Computed values

According to DD-r2SCAN, an In dopant on a Hf site paired with the Cu interstitial in m-hafnium(IV) oxide (in its lowest form at each charge) (remark: not checked against measurements) has a lowest principal value of the elastic dipole (positive if it expands the crystal) (charge +2, Fermi level at the valence band top) of 5.6 eV, a middle principal value of the elastic dipole (positive if it expands the crystal) (charge +2, Fermi level at the valence band top) of 11.4 eV and a highest principal value of the elastic dipole (positive if it expands the crystal) (charge +2, Fermi level at the valence band top) of 15.5 eV. According to DD-r2SCAN, a Zn dopant on a Ga site paired with an As vacancy in CuAu-I ordered In0.5Ga0.5As (an ordered alloy, in its lowest form at each charge) (remark: not checked against measurements) has a lowest principal value of the elastic dipole (positive if it expands the crystal) (charge 0) of -12.3 eV, a middle principal value of the elastic dipole (positive if it expands the crystal) (charge 0) of -3.5 eV and a highest principal value of the elastic dipole (positive if it expands the crystal) (charge 0) of 1.0 eV. At the r2SCAN level, a Be dopant on an Al site paired with a Zn dopant on an Al site in wurtzite aluminium nitride (P6_3mc, No. 186) (in its lowest form at each charge) (remark: the spin is unsure; not checked against measurements) shows a lowest principal value of the elastic dipole (positive if it expands the crystal) (charge 0) of -0.5 eV, a middle principal value of the elastic dipole (positive if it expands the crystal) (charge 0) of 2.6 eV and a highest principal value of the elastic dipole (positive if it expands the crystal) (charge 0) of 2.8 eV. At the HSE06 level, Si on Al's site next to a vacancy of Al in zinc-blende AlAs (F-43m) (in its lowest form at each charge) (remark: not checked against measurements) shows a lowest principal value of the elastic dipole (positive if it expands the crystal) (charge -1, Fermi level at the valence band top) of -11.1 eV, a middle principal value of the elastic dipole (positive if it expands the crystal) (charge -1, Fermi level at the valence band top) of -5.6 eV and a highest principal value of the elastic dipole (positive if it expands the crystal) (charge -1, Fermi level at the valence band top) of -4.5 eV. According to DD-r2SCAN, Nb on Ga's site in zinc-blende GaP (F-43m) (in its lowest form at each charge) (remark: the spin is unsure; not checked against measurements) has a lowest principal value of the elastic dipole (positive if it expands the crystal) (charge -1, Fermi level at the valence band top) of 2.9 eV, a middle principal value of the elastic dipole (positive if it expands the crystal) (charge -1, Fermi level at the valence band top) of 2.9 eV and a highest principal value of the elastic dipole (positive if it expands the crystal) (charge -1, Fermi level at the valence band top) of 5.5 eV. At the DD-r2SCAN level, the vanadium interstitial in baddeleyite (zirconium(IV) oxide) (in the lowest form on its migration path) (remark: a rival form or path lies close; the supercell may bias an open shell's anisotropy; not checked against measurements) shows a lowest principal value of the elastic dipole (positive if it expands the crystal) (charge +2, Fermi level at the valence band top) of -5.7 eV, a middle principal value of the elastic dipole (positive if it expands the crystal) (charge +2, Fermi level at the valence band top) of 10.9 eV and a highest principal value of the elastic dipole (positive if it expands the crystal) (charge +2, Fermi level at the valence band top) of 18.5 eV. According to HSEsol, Si on Hf's site next to Si on Hf's site in HfSiO4 (I41/amd) (in its lowest form at each charge) (remark: not checked against measurements) has a lowest principal value of the elastic dipole (positive if it expands the crystal) (charge 0) of -46.4 eV, a middle principal value of the elastic dipole (positive if it expands the crystal) (charge 0) of -11.9 eV and a highest principal value of the elastic dipole (positive if it expands the crystal) (charge 0) of 2.2 eV. At the r2SCAN level, a Cl dopant on an O site paired with a Mg dopant on a Ga site in beta-gallium sesquioxide (C2/m, No. 12) (in its lowest form at each charge) (remark: not checked against measurements) shows a lowest principal value of the elastic dipole (positive if it expands the crystal) (charge 0) of 11.8 eV, a middle principal value of the elastic dipole (positive if it expands the crystal) (charge 0) of 13.2 eV and a highest principal value of the elastic dipole (positive if it expands the crystal) (charge 0) of 16.7 eV. According to r2SCAN, a Be dopant on a B site paired with a C dopant on a B site in cubic boron nitride (in its lowest form at each charge) (remark: the pair may not be bound; not checked against measurements) has a lowest principal value of the elastic dipole (positive if it expands the crystal) (charge -2, Fermi level at the valence band top) of 6.4 eV, a middle principal value of the elastic dipole (positive if it expands the crystal) (charge -2, Fermi level at the valence band top) of 14.3 eV and a highest principal value of the elastic dipole (positive if it expands the crystal) (charge -2, Fermi level at the valence band top) of 28.2 eV. At the HSEsol level, a Ca dopant on a La site paired with the H interstitial in rhombohedral lanthanum aluminium oxide (R-3c, No. 167) (in its lowest form at each charge) (remark: rough, as the host's stress is far from linear; the supercell may bias an open shell's anisotropy; not checked against measurements) shows a lowest principal value of the elastic dipole (positive if it expands the crystal) (charge +1, Fermi level at the valence band top) of -1.6 eV, a middle principal value of the elastic dipole (positive if it expands the crystal) (charge +1, Fermi level at the valence band top) of 0.9 eV and a highest principal value of the elastic dipole (positive if it expands the crystal) (charge +1, Fermi level at the valence band top) of 7.5 eV. According to r2SCAN, Ag on Si's site next to interstitial H in diamond cubic Si (Fd-3m) (in its lowest form at each charge) has a lowest principal value of the elastic dipole (positive if it expands the crystal) (charge -1, Fermi level at the valence band top) of 0.3 eV, a middle principal value of the elastic dipole (positive if it expands the crystal) (charge -1, Fermi level at the valence band top) of 5.4 eV and a highest principal value of the elastic dipole (positive if it expands the crystal) (charge -1, Fermi level at the valence band top) of 10.2 eV. According to DD-r2SCAN, the Sn interstitial in fluorite calcium difluoride (in the lowest form on its migration path) (remark: depends on the cell's size; a rival form or path lies close; not checked against measurements) has a lowest principal value of the elastic dipole (positive if it expands the crystal) (charge 0) of 17.1 eV, a middle principal value of the elastic dipole (positive if it expands the crystal) (charge 0) of 18.4 eV and a highest principal value of the elastic dipole (positive if it expands the crystal) (charge 0) of 21.7 eV. According to HSE06, an Al dopant on a Si site paired with a Cl dopant on a C site in 4H-carborundum (in its lowest form at each charge) (remark: not checked against measurements) has a lowest principal value of the elastic dipole (positive if it expands the crystal) (charge +2, Fermi level at the valence band top) of 7.6 eV, a middle principal value of the elastic dipole (positive if it expands the crystal) (charge +2, Fermi level at the valence band top) of 23.4 eV and a highest principal value of the elastic dipole (positive if it expands the crystal) (charge +2, Fermi level at the valence band top) of 23.4 eV. At the HSE06 level, a S dopant on an O site paired with a Si vacancy in quartz (silicon(IV) oxide) (P3_221, No. 154) (in its lowest form at each charge) (remark: depends on the cell's size; not checked against measurements) shows a lowest principal value of the elastic dipole (positive if it expands the crystal) (charge -2, Fermi level at the valence band top) of -13.0 eV, a middle principal value of the elastic dipole (positive if it expands the crystal) (charge -2, Fermi level at the valence band top) of 1.4 eV and a highest principal value of the elastic dipole (positive if it expands the crystal) (charge -2, Fermi level at the valence band top) of 7.0 eV. According to PBEsol, the Be interstitial in zincblende indium monophosphide (in the lowest form on its migration path) (remark: a rival form or path lies close; the same calculation in r2SCAN missed its lab check) has a lowest principal value of the elastic dipole (positive if it expands the crystal) (charge +2, Fermi level at the valence band top) of 3.4 eV, a middle principal value of the elastic dipole (positive if it expands the crystal) (charge +2, Fermi level at the valence band top) of 3.4 eV and a highest principal value of the elastic dipole (positive if it expands the crystal) (charge +2, Fermi level at the valence band top) of 7.3 eV. At the HSE06 level, an As dopant on a N site paired with a Fe dopant on a Ga site in wurtzite gallium mononitride (P6_3mc, No. 186) (in its lowest form at each charge) (remark: not checked against measurements) shows a lowest principal value of the elastic dipole (positive if it expands the crystal) (charge 0) of 19.8 eV, a middle principal value of the elastic dipole (positive if it expands the crystal) (charge 0) of 22.5 eV and a highest principal value of the elastic dipole (positive if it expands the crystal) (charge 0) of 22.5 eV.